First-principles data

DD-RSH-CAM run on germanium, K_Ge center (remark: an unsure finite-size correction; a charge may not be stable; not converged with the cell's size; spin-orbit coupling matters here, and is left out; this method missed its lab check) finished: (1-/2-) defect level above the top of the valence band = 0.49 eV, (1-/2-) defect level below the bottom of the conduction band = 0.22 eV, (2-/3-) defect level above the top of the valence band = 0.64 eV, (2-/3-) defect level below the bottom of the conduction band = 0.07 eV
r²SCAN on HSE06 geometries run on 4H-silicon carbide, nearest-neighbor H_i–V_Si pair, 4H polytype, charge -1, spin 1, on the hexagonal site of Si, about C3v symmetry, nucleus: C with 4 Si at 1.88 to 1.90 Å, 2.97 Å from the atom with the most spin, mean of 6 alike (remark: in a test radical the isotropic part was over 25% off the all-electron value) finished: isotropic ¹³C hyperfine coupling constant = 7.62 MHz, b(¹³C) (where A∥ = a + 2b) = 2.17 MHz
HISS run on alpha-quartz silica (No. 154), Pd_Si center, spin state with total moment 2 μB for defect charge 0 and 1 μB for defect charge -1, metastable form of the defect at charge -1 (remark: the spin is unsure; a lower state was found) finished: generalised configuration coordinate offset ΔQ between the 0 and -1 charge states = 3.60 amu^½ Å, maximum atomic displacement between charge states 0 and -1 = 0.32 angstrom
r2SCAN run on amorphous phase of In-Ga-Zn-O with 1:3:2 cation stoichiometry, O atom (bonded to 2 In and 1 Ga; 2.58 Å from the defect) at an O vacancy holding one H (charge -1; as H on metal; the missing O was bonded to 1 In and 2 Ga; nearest metals Ga at 1.8 Å, Ga at 2.0 Å, Ga at 2.8 Å, In at 3.0 Å and Zn at 3.3 Å) (remark: not checked against measurements; a learned potential made the glass; metals trap two of the electrons, and in HSE06 such forms are almost never as stable as charge +1; includes a lasting rearrangement of the glass; without the cell's charged background, about 0.2 eV higher per unit of positive charge; with the core hole its sign may differ) finished: initial-state contribution to the O 1s binding energy shift from the average over O atoms in the defect-free film = 0.01 eV, O 1s binding energy shift in the initial-state approximation, relative to the same atom without the defect = -0.06 eV
r²SCAN+rVV10 run on unsupported orthorhombic GeO2(001) film (α-PbO2 type, Pbcn, 6 cation layers), Miller indices referred to a 4.3 × 5.3 × 4.8 Å cell, clean surface (remark: not checked against measurements) finished: d_1,2 (cation layers numbered from the surface, mean of both surfaces) = 2.433 angstrom, d_2,3 (cation layers numbered from the surface, mean of both surfaces) = 2.404 angstrom, d_3,4 (cation layers numbered from the surface, mean of both surfaces) = 2.379 angstrom
HSE06 run on gallium phosphide, nearest-neighbor H_i–N_P pair, charge-state-specific ground-state geometry (remark: not checked against measurements) finished: defect relaxation volume in charge state -1 at EF = E_VBM = -19.4 Å³, V_rel (q = -1, EF = CBM) = -16.2 Å³, minimum dE_f/dε over defect orientations for biaxial tensile strain in the (001) plane, q = -1, EF at the VBM = 119 meV/%, upper bound over defect orientations of the formation energy change per unit tensile biaxial strain in the (001) plane, charge -1, Fermi level at VBM = 126 meV/%, lowest slope of formation energy vs. tensile strain among defect orientations, uniaxial stress along [110], charge -1, Fermi level at the valence band maximum = 52 meV/%, strain coefficient of the formation energy (tension positive) for uniaxial loading along [110] with free lateral relaxation, most positive over orientations, charge -1, Fermi level at EV = 71 meV/%
one-shot HSE06 on r²SCAN+rVV10 orbitals and geometries run on self-supporting (010)-cut sheet of orthorhombic HfO2 (polar space group Pmn2_1, No. 31) made up of 4 layers of cations, Miller indices referred to a 3.4 × 5.1 × 3.8 Å cell, clean surface (remark: not checked against measurements; the k-mesh can miss a band edge) finished: VBM depth below the mean vacuum level of the two faces = 9.01 eV, electron affinity averaged over both surfaces = 2.96 eV, calculated energy band gap (counting any surface states) = 6.06 eV
PBEsol on HSE06 geometries run on silicon, nearest-neighbor V_Si–Sn_Si pair, charge -1, spin 1/2, about C2h symmetry, nucleus: Si with 3 Si at 2.34 to 2.40 Å and 1 Sn at 2.84 Å, with the most spin, mean of 4 alike (remark: sensitive to the k-mesh) finished: spin-up minus spin-down electron count in the atom's Voronoi cell = 0.116 electrons
BEEF-vdW + harmonic transition-state theory on rescaled rev-vdW-DF2 geometries and vibrations run on S diffusing outward at the Ir(111) surface, 1.7 S atoms/nm², from the most stable subsurface site within 2.15 Å of the surface to the most stable surface site (remark: not checked against measurements; metastable, as a structure with a displaced host atom lies lower) finished: common logarithm of the first-order rate constant (s⁻¹) at 200 °C = 12.8, common logarithm of the first-order rate constant (s⁻¹) at 300 °C = 12.9, common logarithm of the first-order rate constant (s⁻¹) at 400 °C = 12.9
scalar-relativistic LDA run on isolated Li⁰–Ti⁰ atom pair, pair energy minus the sum of the isolated-atom energies, lowest state found (remark: not checked against measurements) finished: interaction energy at a separation of 2.2 Å = -1.042 eV
B2GP-PLYP-D3(BJ)//ωB97X-D3(BJ) run on gas-phase dissociative ionization e⁻ + Ge(NMe2) → Ge + NMe2⁺ + 2 e⁻ (remark: not checked against measurements; an atom's spin-orbit lowering may be too small; a ground state's spin is unsure; the ion is taken intact, though it has a lower isomer) finished: reaction threshold energy from thermochemistry at 0 K = 12.08 eV
ωB97M-V/SMD//B3LYP-D4 run on hydrolytic Si–N scission by liquid H2O in a Si(NH2)(OH)2-NHSiH3 cluster representing silicon nitride, microsolvated by 3 additional waters, in pure water, associative channel (remark: this method missed its lab check; ωB97M-V's Si-N barriers are far below those from measured etch rates) finished: ΔG‡ component at 25 °C from the electronic energy in vacuum = 54.7 kJ mol⁻¹, continuum solvation contribution to ΔG‡ at 25 °C = -41.4 kJ mol⁻¹, contribution of the zero-point energy change to the free energy of activation at 25 °C = -1.2 kJ mol⁻¹, ΔH‡_thermal (25 °C, excl. ZPE) = -1.6 kJ mol⁻¹, -TΔS term in the Gibbs free energy barrier at 25 °C = 43.3 kJ mol⁻¹
HSE06 on r²SCAN geometries run on low-density amorphous InGaZnO4 (5.53 g/cm³), O atom (bonded to 2 In and 1 Ga; 2.77 Å from the defect) at an O vacancy (charge +2; the missing O was bonded to 1 In and 2 Ga; nearest metals In at 2.1 Å, Ga at 2.6 Å, Ga at 2.6 Å, In at 3.3 Å and Zn at 3.4 Å) (remark: such values missed their lab check; a learned potential made the glass) finished: C_Q(¹⁷O) = 5.91 MHz
r²SCAN + Boltzmann transport with a constant mean free path run on tetragonal HfAu (No. 129), geometry optimized at the r²SCAN level (remark: this method missed its lab check) finished: apparent Hall density at T = 295 K based on the magnitude of the average RH = 9.53 ×10²² cm⁻³, Hall mobility at 295 K normalized to a 1 nm mean free path = 0.447 cm²/(V s)
rev-vdW-DF2 run on reaction Rh(cod)(Cp)* → Rh(cod)* + (Cp)* on Rh(111) precovered with 10.2 H per nm², 1.57 nm² cell, cod: 1,5-cyclooctadiene (remark: this method missed its lab check on clean surfaces' barriers; the saddle is mainly another motion than the bond's breaking) finished: reaction barrier measured from the adsorbed reactant = 0.74 eV
rev-vdW-DF2 on r²SCAN+rVV10 geometries run on isolated Al atom on suspended defect-free single-layer 2H-MoS2, strained 2% biaxially in tension (remark: the same calculation in r2SCAN+rVV10 missed its lab check) finished: Eb at the lowest-energy site, relative to the free atom (positive = bound) = 1.80 eV, relative energy of the permeation transition state (reference: isolated atom) = 1.29 eV